Simulation summary

At the r2SCAN molecular dynamics level, one impact of a neutral 14.3 eV Xe atom on Pt(111) without adsorbates (incidence angle 45° from the surface normal, impact parameters 1.53 and 1.54 Å to two top-layer Pt atoms, slab at 0 K, depth measured from the topmost host atom, positive inward) (remark: one trajectory, not a mean) shows a potential energy change at 86.7 fs of 4.57 eV, a potential energy change at 90.3 fs of 4.46 eV, a potential energy change at 128.8 fs of 3.91 eV, a potential energy change at 184.9 fs of 3.46 eV, a potential energy change at 239.8 fs of 3.60 eV and a potential energy change at 276.5 fs of 2.78 eV.
According to PBE0-D3(BJ)//ωB97X-D3(BJ), the gas-phase dissociative electron attachment e⁻ + Ti(vinyl)Cl3 → Ti(vinyl)Cl2 + Cl⁻ (remark: not checked against measurements) has a thermodynamic threshold energy at 0 K of 0.44 eV.
At the rev-vdW-DF2 level, the reaction MoO2Cl2* + SiH3* → MoO2Cl* + SiH3Cl* on Si-terminated Mo3Si(110) (remark: this method missed its lab check) shows an energy barrier measured from the isolated adsorbed reactants of 0.90 eV.
According to transition-state theory on optB88-vdW//r2SCAN+rVV10 (no better than guessing on published processes), the initial uptake of MoCl5 after the inhibitor N,N-dimethylaniline (100 Pa; a full layer wherever it stays) on pristine Mo(110) compared with an amorphous Si3N4 surface carrying 4.3 NH2 and 4.3 NH groups per nm² (precursor partial pressure 10 Pa) (remark: r2SCAN+rVV10 missed its lab check on sticking probabilities; first steps on ideal surfaces, not a film's selectivity; one patch of a glass that a learned potential made; the limits are for a further step that takes 1 s or no time; the slab has a lower form; this approach missed its lab check on selectivity; uptake on Mo(110) may be too high; uptake on Si3N4 may be too high) has a lower bound on log10(r_uptake on Mo(110) / r_uptake on Si3N4) at 550 °C of -3.6 and an upper limit of log10 of the uptake rate on Mo(110) over that on Si3N4 at 550 °C of 0.4.
According to DFT (r2SCAN), a Zn atom (bonded to 4 O at 1.95 to 2.06 Å) in non-crystalline In–Ga–Zn oxide with [In]:[Ga]:[Zn] = 5:1:6 (defect-free, melt-quenched sample 3) (remark: such values missed their lab check; a learned potential made the glass) has a C_Q(⁶⁷Zn) of -18.9 MHz and an electric field gradient asymmetry parameter of 0.85.
According to ωB97M(2) with measured sublimation enthalpies, the reaction Ru(CH3)Cp(CO)2(g) + 7 O2(g) → Ru(s) + 8 CO2(g) + 4 H2(g) (remark: the same calculation in ωB97M-V missed its lab check) has a ΔH_r at 298 K of -29.68 eV.
According to DFT (r2SCAN), an O atom (bonded to 1 In, 1 Ga and 1 Zn; 2.92 Å from the defect) at an O vacancy holding one H (charge -1; as H on metal; the missing O was bonded to 1 In, 1 Ga and 2 Zn; nearest metals Ga at 1.7 Å, Zn at 2.1 Å, In at 2.5 Å, Zn at 2.9 Å and Zn at 3.5 Å) in amorphous In-Ga-Zn oxide (In:Ga:Zn = 4:2:3) (remark: such values missed their lab check; a learned potential made the glass; it may ionize in a larger cell; metals trap two of the electrons, and in HSE06 such forms are almost never as stable as charge +1) has a ¹⁷O quadrupole coupling constant (C_Q) of 4.96 MHz and an electric field gradient asymmetry parameter of 0.44.
According to RPBE, the hcp Ti(0001)–hcp Ru(0001) contact (intermixed interface with ~25% of atoms randomly swapped between its two planes, lowest-energy of 3 small models, bottom crystal first, 13:16 matched surface cells, up to 1.1% strain, close-packed rows mutually rotated by 14°) (remark: the same calculation in r2SCAN missed its lab check; the mixing is imposed, and needn't be stable) has a W_ad (Ru on Ti, demixing energy included) of 4.82 J/m².
At the HSE06 on r2SCAN+rVV10 geometries level, polar orthorhombic (Pca21) Hf0.5Zr0.5O2 with Bi on 12.5% of the cation sites and compensating vacancies on 3.12% of the O sites (stress-free, one quasi-random Hf14Zr14Bi4O62 cell, uniform polarization reversal with the polar and spacer layers swapping roles) shows a calculated electronic band gap (at the transition state) of 3.8 eV.
At the DFT-PBEsol level, Nb on Hf's site in a stack of monoclinic HfO2(001) between Ti3AlC(001) electrodes (2.2 Å from the electrode surface plane at interface 1, coordinated by 6 O, 7.5×10¹³ cm⁻²) (remark: one site in one model; the oxide holds a little charge at the Fermi level; only its sign was checked against measurements) shows an electron Schottky barrier shift (positive if the effective work function rises) of 0.28 eV.
At the RPBE+D4 level, interstitial H at the coincidence interface of Pnma NiSi(010) with two sheets of graphene (1.13 nm² per solute atom, 4:21 coincidence of surface unit cells, 12.6° in-plane rotation, strain in graphene of 2.4% and 1%) (remark: the same calculation in r2SCAN missed its lab check; an idealized interface, with no sites tried inside the graphene) shows a Rice-Wang strengthening energy per solute atom (positive = strengthening, negative = embrittling), solute remaining on the NiSi surface of -0.08 eV.
At the r2SCAN+rVV10//rev-vdW-DF2 level, CNH on the mixed aluminum/iridium-terminated IrAl (110) surface (remark: the same calculation in rev-vdW-DF2 missed its lab check) shows an E_form (ref. CH4(g), NH3(g), H2(g)) of 1.65 eV.
At the ωB97M(2)//PBE0-D3(BJ) level, the gas-phase reaction As(SiH3)Cl2 → AsCl2 + SiH3 shows a bond dissociation energy at 298 K (as an enthalpy) of 241.3 kJ/mol.
At the DFT (r2SCAN) level, a defect pair of a substitutional C impurity and a H interstitial (C(Ge)–H(i)) in diamond-cubic Ge (space group Fd-3m) (at the measured lattice, charge -1, C3v symmetry, local vibrational mode: the 2nd highest of 4, a bend or wag of H across its bond to C, 2-fold degenerate) shows a H→D isotope shift of the defect's harmonic vibrational frequency of -287.5 cm⁻¹, a ν(H)/ν(D) (harmonic, H → D at the defect) of 1.372 and a harmonic vibrational frequency shift on substituting ¹³C for the defect's ¹²C of -1.5 cm⁻¹.
According to hybrid DFT (HSE06), Hf substituting for Ta (Hf(Ta)) in ferroelectric TaLiO3 (chemical potentials referenced to the elemental phases) (remark: a hybrid suits this metal reservoir poorly; not checked against measurements) has a formation energy with the Fermi level at midgap of -0.34 eV, a preferred defect charge q with the electron chemical potential at mid-gap of -1 e, an E_f(q = +3, E_F = E_VBM) of -1.95 eV and an E_f(q = -1, E_F = E_VBM) of 2.41 eV.
According to DD-PBE0 on HSE06 geometries, a defect pair of a substitutional In impurity and a native Si interstitial (In(Si)–Si(i)) in diamond cubic Si (charge 0, spin 1/2, about Cs symmetry, nucleus: Si with 4 Si at 2.35 to 2.37 Å, 2.8 Å from the atom with the most spin) (remark: probably depends on the cell's size; the isotropic part lacks core polarization) has a Fermi-contact hyperfine coupling a for silicon-29 of -84.0 MHz and an anisotropic ²⁹Si hyperfine constant b (A∥ = a + 2b) of 0.11 MHz.
At the r2SCAN+rVV10 level, polar orthorhombic (Pca21) HfO2 with Ti on 3.12% of the cation sites (stress-free, one quasi-random Hf31TiO64 cell) (remark: not checked against measurements) shows an a lattice parameter of 5.226 Å, a cell parameter b of 5.008 Å and a c of 5.036 Å.
At the DFT (r2SCAN) level, SiC (space group P63mc) (4H polytype, in tension along [2-1-10], other stresses relaxed) shows a [0001] lateral strain at a longitudinal tensile strain of 15% of -1.2 %, a [0001] lateral strain at a longitudinal tensile strain of 17.5% of -1.5 %, a [0001] lateral strain at a longitudinal tensile strain of 20% of -1.7 %, a [0001] lateral strain at a longitudinal tensile strain of 22.5% of -2.0 %, a [0001] lateral strain at a longitudinal tensile strain of 25% of -2.3 % and a [0001] lateral strain at a longitudinal tensile strain of 27.5% of -2.6 %.
According to RPBE, the fcc Ir(111) / C49 ZrSi2(001) junction (listed from the bottom up, matched at 17:4 surface cells, strained by up to 1.6%, each crystal's close-packed rows turned from the last one's by 11°) (remark: the same calculation in r2SCAN missed its lab check; an idealized interface) has an adhesion work of ZrSi2 atop Ir of 3.09 J/m².
According to r2SCAN + a Boltzmann size-effect model, In (space group I4/mmm) (single-crystalline, (111) top surface, I ∥ [1-10], specularity parameter p = 0 at all surfaces) has a film resistivity ρ at t = 5 nm, T = 295 K of 17.4 μΩ-cm, a film resistivity ρ at t = 10 nm, T = 295 K of 13.8 μΩ-cm and a film resistivity ρ at t = 20 nm, T = 295 K of 11.8 μΩ-cm.
At the B3LYP-D4/C-PCM level, the second transition state in the aqueous cleavage of the Si-N bond of SiF3-N(SiH3)2 (a cluster model of silicon nitride) by NH2OH (by its O) (3 further explicit waters, etchant at 1 mol/L, associative path; at this point: 2 H transfers) shows a r(Si–N_leaving) of 1.823 Å and a magnitude of the imaginary frequency ν‡ of 884 cm⁻¹.
At the HSE06 on r2SCAN geometries level, an O atom (bonded to 2 Ga and 1 Zn; 3.00 Å from the defect) at interstitial H (charge +1; as a hydroxyl; nearest metals Ga at 2.2 Å, Ga at 2.3 Å, Ga at 2.6 Å, Ga at 2.8 Å and Ga at 3.4 Å) in amorphous Ga-Zn-O with Ga:Zn = 2:1 (remark: such values missed their lab check; a learned potential made the glass) shows a ¹⁷O quadrupole coupling constant (C_Q) of 5.65 MHz.
According to r2SCAN with semicore states, a Zn atom (bonded to 4 O at 1.91 to 2.07 Å) in non-crystalline In–Ga–Zn oxide with [In]:[Ga]:[Zn] = 3:1:1 (defect-free, melt-quenched sample 1) (remark: such values missed their lab check; a learned potential made the glass; the sign means little, as η is near 1) has a C_Q(⁶⁷Zn) of -24.8 MHz.
According to optB88-vdW//rev-vdW-DF2, SiN* → N* + Si* on Al-terminated θ-CuAl2(001) (remark: the same calculation in rev-vdW-DF2 missed its lab check; the saddle has no imaginary mode on a rigid slab) has an E_TS − E_IS, with the adsorbed reactant as initial state of 0.47 eV.
At the scalar-relativistic MP2 level, an isolated pair of neutral Sb and Tl atoms (lowest electronic state found, head-on collision, by centre-of-mass energy) (remark: not checked against measurements; lacks spin-orbit coupling, which matters here) shows a r_min at 1 eV of 2.157 Å, a r_min at 3 eV of 2.015 Å, a r_min at 10 eV of 1.797 Å, a r_min at 30 eV of 1.559 Å and a r_min at 100 eV of 1.284 Å.
At the PBE0-D3(BJ)//ωB97X-D3(BJ) level, the dissociative attachment process e + (CF3)2CO → F⁻ + CF3C(O)CF2 in the gas phase (parent molecule: hexafluoroacetone) (remark: not checked against measurements) shows a thermodynamic threshold energy at 0 K of 1.27 eV.
At the rev-vdW-DF2 level, an ordered monolayer of the carboxylic acid C13H26O2 (R-COOH → RCOO* + H*, R = dodecyl, H* on a surface anion) on pristine anatase TiO2(101) (5.17 × 10¹⁴ molecules/cm², 2 per cell) (remark: this kind of calculation missed its lab check; such tilts were far too large) shows an average chain tilt angle with respect to the surface normal of 21.5 deg.
At the r2SCAN on r2SCAN+rVV10 geometries level, a slab model of the orthorhombic Pca21 ZrO2 (101) surface (free-standing, 8 cation layers) (bare slab, polar direction along c) (remark: not checked against measurements; includes the effect of the field from its faces' net charge; it may have no barrier to the lower form; only metastable) shows a slab energy in excess of the bulk crystal divided by the total area of both surfaces of 1.901 J/m² and an energy with respect to the bulk monoclinic (P21/c) phase of 600.0 meV per cation.
At the HSE06-D3(BJ)//r2SCAN+rVV10 level, the reaction [C2H3O2]* + Mo(C6H6)2 → [C2H3O2]Mo(C6H6)* + C6H6 at a full inhibitor layer of acetic acid (bound by AcOH + NH2* → C2H3O2* + NH3; 4.3 per nm²), less one molecule per cell, on amorphous Si3N4 with 4.3 NH2 and 4.3 NH per nm² (1.16 nm² cell) (remark: not checked against measurements; a structure isn't fully relaxed; its edge-sharing tetrahedra may be unusually reactive; one patch of a glass that a learned potential made; the separated products may be too high; the slab has a lower form) shows a net reaction energy with reactants and products at infinite separation of -0.02 eV.
At the DFT-PBEsol level, the asymmetric 51.7° grain boundary (6 -8 5)/(2 0 -1) (Σ25) in bcc Mo (remark: not checked against measurements) shows a grain-boundary energy γ_GB of 1.97 J/m².
According to DFT (r2SCAN), Cu interstitial in a-Ta40W35Si25 (relaxed from the largest voids, site-averaged) (remark: this method missed its lab check; a learned potential made the glass; other atoms move most in some hops; the glass settled further at some sites; single hops understate the barrier to diffusion) has an energy barrier of the most facile single hop of 1.24 eV and a saddle-point solution energy of the lowest-barrier hop vs. bulk Cu of 1.65 eV.
According to transition-state theory on optB88-vdW//r2SCAN+rVV10, benzenethiol adsorbed on clean (111) facet of Cu (A = 0.88 nm² per cell) (remark: not checked against measurements) has an Arrhenius parameter E_a of molecular desorption at 250 °C of 0.87 eV, a lg(k_des/s⁻¹), molecular desorption, T = 150 °C of 6.7, a lg(k_des/s⁻¹), molecular desorption, T = 250 °C of 8.7, a lg(k_des/s⁻¹), molecular desorption, T = 350 °C of 10.1 and a lg(k_des/s⁻¹), molecular desorption, T = 450 °C of 11.0.